Simulation summary

| compound | system | theory | remark | highest filled level relative to the wurtzite phase's (aligned at the anions) [eV] | lowest empty level relative to the wurtzite phase's (aligned at the anions) [eV] |
|---|---|---|---|---|---|
| Zn-Si co-doped h-BN-like AlN (12.5% Zn, 12.5% Si of cation sites), constrained to be planar | fully relaxed Al36Zn6Si6N48 supercell, one special quasi-random structure | HSE06 on r²SCAN+rVV10 geometries | not checked against measurements | 0.91 | 0.31 |
| Er-doped zinc-blende GaN (41.7% of cations replaced) | fully relaxed Ga28Er20N48 supercell, one special quasi-random structure | HSE06 on r²SCAN+rVV10 geometries | not checked against measurements; 4f levels left out | 0.07 | -0.10 |
| rock-salt GaN co-doped with 12.5 at.% Mg and 12.5 at.% Zr (cation basis) | fully relaxed Ga36Mg6Zr6N48 supercell, one special quasi-random structure | HSE06 on r²SCAN+rVV10 geometries | not checked against measurements | -0.05 | -0.16 |
| titanium-doped zinc blende GaN, 12.5% of cation sites, with vacancy compensation on 4.17% of cation sites | fully relaxed Ga40Ti6N48 supercell, one special quasi-random structure | HSE06 on r²SCAN+rVV10 geometries | not checked against measurements | 0.03 | -0.15 |
| Ti-doped layered hexagonal Zn0.67Mg0.33O with charge-compensating cation vacancies (Ti on 2.08%, vacancies on 2.08% of cation sites), layers held flat | fully relaxed Zn30Mg16TiO48 supercell, one special quasi-random structure | HSE06 on r²SCAN+rVV10 geometries | not checked against measurements | -0.01 | 0.12 |
| GaN:In (50 cat%), layered hexagonal structure with the layers fixed flat | fully relaxed Ga24In24N48 supercell, one special quasi-random structure | HSE06 on r²SCAN+rVV10 geometries | not checked against measurements | 0.06 | 0.01 |
| Zn-Hf co-doped h-BN-like AlN (12.5% Zn, 12.5% Hf of cation sites), constrained to be planar | fully relaxed Al36Zn6Hf6N48 supercell, one special quasi-random structure | HSE06 on r²SCAN+rVV10 geometries | not checked against measurements | 0.92 | 0.30 |
| layered hexagonal (held flat) AlN with Sc on 12.5% of the cation sites | stress-free, one quasi-random Al42Sc6N48 cell | HSE06 on r²SCAN+rVV10 geometries | not checked against measurements | 1.27 | -0.28 |
| Al0.67Sc0.33N:Gd (12.5 cat%), layered hexagonal structure with the layers fixed flat | fully relaxed Al26Sc16Gd6N48 supercell, one special quasi-random structure | HSE06 on r²SCAN+rVV10 geometries | not checked against measurements; 4f levels left out | 1.19 | -0.81 |
| Er-doped zinc-blende AlN (41.7% of cations replaced) | fully relaxed Al28Er20N48 supercell, one special quasi-random structure | HSE06 on r²SCAN+rVV10 geometries | not checked against measurements; 4f levels left out | 0.02 | -0.28 |
| titanium-doped zinc blende GaN, 18.8% of cation sites, with vacancy compensation on 6.25% of cation sites | fully relaxed Ga36Ti9N48 supercell, one special quasi-random structure | HSE06 on r²SCAN+rVV10 geometries | not checked against measurements | 0.11 | -0.28 |
| zinc blende GaN with Sc on 25% of the cation sites | stress-free, one quasi-random Ga36Sc12N48 cell | HSE06 on r²SCAN+rVV10 geometries | not checked against measurements | -0.23 | 0.01 |
| rock salt GaN with Si on 18.8% of the cation sites and compensating vacancies on 6.25% of the cation sites | stress-free, one quasi-random Ga36Si9N48 cell | HSE06 on r²SCAN+rVV10 geometries | not checked against measurements | -0.27 | -0.81 |
| zinc blende GaN with Zn on 16.7% of the cation sites and Si on 16.7% of the cation sites | stress-free, one quasi-random Ga32Zn8Si8N48 cell | HSE06 on r²SCAN+rVV10 geometries | not checked against measurements | -0.36 | -0.11 |
| rock salt GaN with Ca on 4.17% of the cation sites and Ti on 4.17% of the cation sites | stress-free, one quasi-random Ga44Ca2Ti2N48 cell | HSE06 on r²SCAN+rVV10 geometries | not checked against measurements | 0.22 | -1.07 |
| Ga0.75Sc0.25N:B (12.5 cat%), layered hexagonal structure with the layers fixed flat | fully relaxed Ga30Sc12B6N48 supercell, one special quasi-random structure | HSE06 on r²SCAN+rVV10 geometries | not checked against measurements | -0.01 | -0.26 |
| layered hexagonal (held flat) GaN with Mg on 25% of the cation sites and Zr on 25% of the cation sites | stress-free, one quasi-random Ga24Mg12Zr12N48 cell | HSE06 on r²SCAN+rVV10 geometries | not checked against measurements | 0.32 | -0.32 |
| GaN:Y (4.17 cat%), layered hexagonal structure with the layers fixed flat | fully relaxed Ga46Y2N48 supercell, one special quasi-random structure | HSE06 on r²SCAN+rVV10 geometries | not checked against measurements | 0.58 | -0.04 |
| Ca-Ti co-doped h-BN-like AlN (12.5% Ca, 12.5% Ti of cation sites), constrained to be planar | fully relaxed Al36Ca6Ti6N48 supercell, one special quasi-random structure | HSE06 on r²SCAN+rVV10 geometries | not checked against measurements | 0.45 | 0.13 |
| Ca-Hf co-doped h-BN-like Al0.67Sc0.33N (2.08% Ca, 2.08% Hf of cation sites), constrained to be planar | fully relaxed Al30Sc16HfCaN48 supercell, one special quasi-random structure | HSE06 on r²SCAN+rVV10 geometries | not checked against measurements | 1.23 | -0.67 |
| zinc blende GaN with In on 33.3% of the cation sites | stress-free, one quasi-random Ga32In16N48 cell | HSE06 on r²SCAN+rVV10 geometries | not checked against measurements | 0.01 | -0.17 |
| rock-salt Al0.67Sc0.33N co-doped with 8.33 at.% Mg and 8.33 at.% Hf (cation basis) | fully relaxed Al24Sc16Hf4Mg4N48 supercell, one special quasi-random structure | HSE06 on r²SCAN+rVV10 geometries | not checked against measurements | 0.68 | -0.85 |
| rock-salt Al0.67Sc0.33N co-doped with 4.17 at.% Ca and 4.17 at.% Si (cation basis) | fully relaxed Al28Sc16Si2Ca2N48 supercell, one special quasi-random structure | HSE06 on r²SCAN+rVV10 geometries | not checked against measurements | 1.08 | -0.81 |
| layered hexagonal GaN kept flat, O substituting on 6.25% of the anion sites, with vacancies on 2.08% of the cation sites compensating | Ga47N45O3 periodic cell, no epitaxial constraint, relaxed lattice | HSE06 on r²SCAN+rVV10 geometries | not checked against measurements | -0.07 | 0.00 |
| Al0.83Sc0.17N in the NaCl (B1) structure containing 4.17% yttrium on the metal sites | fully relaxed Al38Sc8Y2N48 supercell, one special quasi-random structure | HSE06 on r²SCAN+rVV10 geometries | not checked against measurements | 1.22 | -0.73 |
| rock salt Al0.67Sc0.33N with Ca on 8.33% of the cation sites and O on 8.33% of the anion sites | stress-free, one quasi-random Al28Sc16Ca4N44O4 cell | HSE06 on r²SCAN+rVV10 geometries | not checked against measurements | 0.75 | -0.90 |
| rock salt GaN with Mg on 16.7% of the cation sites and Si on 16.7% of the cation sites | stress-free, one quasi-random Ga32Mg8Si8N48 cell | HSE06 on r²SCAN+rVV10 geometries | not checked against measurements | -0.29 | -0.64 |
| silicon-doped zinc blende Al0.75Sc0.25N, 12.5% of cation sites, with vacancy compensation on 4.17% of cation sites | fully relaxed Al28Sc12Si6N48 supercell, one special quasi-random structure | HSE06 on r²SCAN+rVV10 geometries | not checked against measurements | -0.02 | -0.94 |
| rock-salt ZnO co-doped with 8.33 at.% Li and 8.33 at.% Ga (cation basis) | fully relaxed Zn40Li4Ga4O48 supercell, one special quasi-random structure | HSE06 on r²SCAN+rVV10 geometries | not checked against measurements | -0.17 | 0.39 |
| rock-salt AlN co-doped with 25 at.% Ca and 12.5 at.% Ta (cation basis) | fully relaxed Al30Ca12Ta6N48 supercell, one special quasi-random structure | HSE06 on r²SCAN+rVV10 geometries | not checked against measurements | 0.12 | -0.07 |
| B-doped zinc-blende AlN (20.8% of cations replaced) | fully relaxed Al38B10N48 supercell, one special quasi-random structure | HSE06 on r²SCAN+rVV10 geometries | not checked against measurements | 0.14 | -1.58 |
| Lu-doped zinc-blende Al0.67Sc0.33N (8.33% of cations replaced) | fully relaxed Al28Sc16Lu4N48 supercell, one special quasi-random structure | HSE06 on r²SCAN+rVV10 geometries | not checked against measurements | -0.08 | -0.73 |